Simulation summary

At the r2SCAN+D3(BJ) level, TaMo2S6 (Cm, #8) shows an a-axis length of 16.82 angstrom, a lattice constant b of 3.235 angstrom, a c-axis lattice parameter of 6.311 angstrom, a mass density of 5.725 g/cm^3, an average nearest-neighbor distance ⟨dNN⟩ of 2.409 angstrom and a β angle of the conventional unit cell of 107.2 °.

At the r2SCAN level, GaBAs2 (P3m1, #156) shows an a-axis length of 3.677 angstrom and a c-axis lattice parameter of 6.174 angstrom.

At the r2SCAN level, substitutional Al on the B site (Al_B) (6-fold site) in orthorhombic FeB4 (substituted fraction x = 1/32) shows an a-axis length of 4.564 angstrom, a lattice constant b of 5.307 angstrom, a c-axis lattice parameter of 3.035 angstrom, an avg. dopant–NN distance of 1.949 angstrom and a relative change in volume per atom of 3.512 %.

At the r2SCAN level, Si substituting for P in Al4PAsSb2 (Amm2) (1 in 4) shows an a-axis length of 4.154 angstrom, a lattice constant b of 8.329 angstrom, a c-axis lattice parameter of 11.81 angstrom, a mean distance between the dopant and its 4 nearest neighbours of 2.463 angstrom and a relative change in volume per atom of 0.725 %.

At the r2SCAN level, Sn substituting for Ge in MgAg2GeS4 (Pmn21) (1 in 4) shows an a-axis length of 7.753 angstrom, a lattice constant b of 7.096 angstrom, a c-axis lattice parameter of 6.615 angstrom, a mean distance between the dopant and its 4 nearest neighbours of 2.407 angstrom and a relative change in volume per atom of 1.723 %.

At the r2SCAN level, substitutional Mn on the Ni site (Mn_Ni) (next to 2 In, 8 Ni and 2 Ta) in TaNi6In (P4/mmm, #123) (substituted fraction x = 1/24) shows an a-axis length of 3.666 angstrom, a c-axis lattice parameter of 7.379 angstrom, a mean distance between the dopant and its 12 nearest neighbours of 2.622 angstrom and a relative change in volume per atom of 1.078 %.

According to r2SCAN, Bi at the Al position (next to 3 C) in Al₆C₃N₂ (R3̄m) (1 out of 18) has an a-axis length of 3.291 angstrom, a c-axis lattice parameter of 40.77 angstrom, a mean distance between the dopant and its 3 nearest neighbours of 2.163 angstrom and a relative change in volume per atom of 3.660 %.

At the PBEsol level, substitutional Pb on the Pt site (Pb_Pt) (11-fold site) in Pt2Si (P31m, #157) (substituted fraction x = 1/18) shows an a-axis length of 6.497 angstrom, a c-axis lattice parameter of 3.662 angstrom, a mean distance between the dopant and its 11 nearest neighbours of 2.959 angstrom and a relative change in volume per atom of 3.209 %.

At the r2SCAN level, Fe substituting for Rh in CaRh4P3 (P4/mmm) (1 in 16) shows an a-axis length of 3.949 angstrom, a c-axis lattice parameter of 7.627 angstrom, a mean distance between the dopant and its 4 nearest neighbours of 2.263 angstrom and a relative change in volume per atom of -0.628 %.

At the r2SCAN level, substitutional Nb on the Ta site (Nb_Ta) in TaFeCo4 (F-43m, #216) (substituted fraction x = 1/4) shows an a-axis length of 6.623 angstrom, a mean distance between the dopant and its 16 nearest neighbours of 2.782 angstrom and a relative change in volume per atom of 0.125 %.

At the r2SCAN level, substitutional Pb on the In site (Pb_In) in InGaAl4Sb6 (Pm, #6) (substituted fraction x = 1/4) shows an a-axis length of 7.663 angstrom, a lattice constant b of 4.408 angstrom, a c-axis lattice parameter of 10.83 angstrom, a mean distance between the dopant and its 4 nearest neighbours of 2.931 angstrom and a relative change in volume per atom of 0.860 %.

According to HSE06, La substituting for Sc (site 2 of 2) in Sc2S3 (Fddd) (12.5% La) has an a-axis length of 7.660 angstrom, a lattice constant b of 10.67 angstrom, a c-axis lattice parameter of 22.25 angstrom, a mean distance between the dopant and its 6 nearest neighbours of 2.803 angstrom and a relative change in volume per atom of 6.446 %.

According to HSE06, substitutional Cd on the Fe site (Cd_Fe) in CaFeSbO5 (C2/c, #15) (substituted fraction x = 1/4) has an a-axis length of 6.795 angstrom, a lattice constant b of 9.303 angstrom, a c-axis lattice parameter of 7.427 angstrom, a mean distance between the dopant and its 4 nearest neighbours of 2.107 angstrom and a relative change in volume per atom of 2.292 %.

At the r2SCAN level, Ge substituting for Cd in Cd2SnO4 (Pbam) (1 in 8) shows an a-axis length of 5.693 angstrom, a lattice constant b of 9.810 angstrom, a c-axis lattice parameter of 3.205 angstrom, a mean distance between the dopant and its 6 nearest neighbours of 2.415 angstrom and a relative change in volume per atom of 0.769 %.

At the r2SCAN level, NbRhPtCu (I-4m2, #119) shows an a-axis length of 3.934 angstrom, a c-axis lattice parameter of 7.481 angstrom, a mass density of 13.04 g/cm^3, an average nearest-neighbor distance ⟨dNN⟩ of 2.714 angstrom and a shortest nearest-neighbor distance of 2.714 angstrom.

At the r2SCAN level, substitutional Au on the Cu site (Au_Cu) in Cu2ZnSiS4 (Pmn21, #31) (Au doping level: 25%) shows an a-axis length of 7.378 angstrom, a lattice constant b of 6.524 angstrom, a c-axis lattice parameter of 6.177 angstrom, a mean distance between the dopant and its 4 nearest neighbours of 2.574 angstrom and a relative change in volume per atom of 3.697 %.

At the PBEsol level, MnSb2 (Pa-3, #205) shows an a-axis length of 6.469 angstrom, a mass density of 7.323 g/cm^3, an average nearest-neighbor distance ⟨dNN⟩ of 2.676 angstrom and a shortest nearest-neighbor distance of 2.676 angstrom.

At the r2SCAN level, substitutional La on the Sr site (La_Sr) (11-fold site) in Sr3Sn4Sb (I4/mcm, #140) (substituted fraction x = 1/12) shows an a-axis length of 8.948 angstrom, a c-axis lattice parameter of 12.77 angstrom, a mean distance between the dopant and its 11 nearest neighbours of 3.627 angstrom and a relative change in volume per atom of -0.820 %.

According to r2SCAN, substitutional Sr on the La site (Sr_La) in BaLaCuSe3 (Pnma, #62) (substituted fraction x = 1/8) has an a-axis length of 11.34 angstrom, a lattice constant b of 4.295 angstrom, a c-axis lattice parameter of 13.90 angstrom, a mean distance between the dopant and its 6 nearest neighbours of 3.052 angstrom and a relative change in volume per atom of 0.227 %.

At the r2SCAN level, substitutional Ni on the Pt site (Ni_Pt) in Ir2Pt (I4/mmm, #139) (substituted fraction x = 1/9) shows an a-axis length of 2.731 angstrom, a c-axis lattice parameter of 11.63 angstrom, a mean distance between the dopant and its 12 nearest neighbours of 2.731 angstrom and a relative change in volume per atom of -0.920 %.

According to PBEsol, substitutional Co on the Ni site (Co_Ni) (site 1 of 3) in MnFe3Ni3 (R3m, #160) (Co doping level: 16.7%) (remark: doubtful) has an a-axis length of 2.435 angstrom, a c-axis lattice parameter of 42.01 angstrom, a mean distance between the dopant and its 12 nearest neighbours of 2.443 angstrom and a relative change in volume per atom of -1.147 %.

At the r2SCAN level, substitutional N on the P site (N_P) in a sheet of P2WO8 (substituted fraction x = 1/6) shows an a-axis length of 5.100 angstrom, a vertical height h between the lowest and highest atoms of 6.454 angstrom, a mean distance between the dopant and its 4 nearest neighbours of 1.399 angstrom and a relative variation of the area per atom of -1.414 %.

According to r2SCAN, TiTa4Mo5 (P4/mmm, #123) has an a-axis length of 3.208 angstrom, a c-axis lattice parameter of 15.99 angstrom, a mass density of 12.62 g/cm^3, an average nearest-neighbor distance ⟨dNN⟩ of 2.773 angstrom and a shortest nearest-neighbor distance of 2.758 angstrom.

At the r2SCAN level, Sc2GeN (R-3m, #166) shows an a-axis length of 3.255 angstrom and a c-axis lattice parameter of 20.14 angstrom.

At the PBEsol level, substitutional Sb on the As site (Sb_As) (site 2 of 3) in Sr2MnCu3As4 (P-4m2, #115) (substituted fraction x = 1/16) (remark: not the ground state) shows an a-axis length of 4.292 angstrom, a c-axis lattice parameter of 10.14 angstrom, a mean distance between the dopant and its 4 nearest neighbours of 2.593 angstrom and a relative change in volume per atom of 1.218 %.

According to HSE06, AlN (P42/mnm, #136) has an a-axis length of 5.281 angstrom and a c-axis lattice parameter of 3.097 angstrom.

According to r2SCAN, substitutional Sr on the Zr site (Sr_Zr) (8-fold site) in Zr5Ge3 (P63/mcm, #193) (substituted fraction x = 1/20) has an a-axis length of 8.117 angstrom, a c-axis lattice parameter of 5.682 angstrom, a mean distance between the dopant and its 8 nearest neighbours of 2.953 angstrom and a relative change in volume per atom of 2.024 %.

At the HSE06 level, Ga4SnSb2Se (I-42m, #121) shows an a-axis length of 6.068 angstrom and a c-axis lattice parameter of 12.17 angstrom.

According to r2SCAN, La3TiAl2O9 (Cmmm, #65) has an a-axis length of 5.410 angstrom, a lattice constant b of 16.27 angstrom and a c-axis lattice parameter of 3.867 angstrom.

According to r2SCAN, Lu substituting for Sc in ScCrS3 (R-3) (1 in 6) has an a-axis length of 6.270 angstrom, a c-axis lattice parameter of 16.99 angstrom, a mean distance between the dopant and its 6 nearest neighbours of 2.648 angstrom and a relative change in volume per atom of 1.099 %.

According to r2SCAN, substitutional Hg on the Ga site (Hg_Ga) (site 1 of 3) in Sr2Au3CuGa4 (C222, #21) (substituted fraction x = 1/12) has an a-axis length of 6.261 angstrom, a lattice constant b of 6.342 angstrom, a c-axis lattice parameter of 10.58 angstrom, a mean distance between the dopant and its 4 nearest neighbours of 2.808 angstrom and a relative change in volume per atom of 1.084 %.

At the PBEsol level, Sr2CdO3 (Immm) shows an a-axis length of 3.436 angstrom, a lattice constant b of 4.183 angstrom, a c-axis lattice parameter of 13.39 angstrom, a mass density of 5.791 g/cm^3, an average nearest-neighbor distance ⟨dNN⟩ of 2.245 angstrom and an average distance from Cd to its 4 nearest neighbors of 2.161 angstrom.